Calculated properties

r2SCAN predicts that orthorhombic Al3 Ga2 P8 Sc3 [Cmm2, No. 35] (-1.6% (001) biaxial strain) has an energy relative to the unstrained structure of 3.757 meV per atom and an average of the two in-plane principal stresses (tension taken as positive) of -1.632 GPa.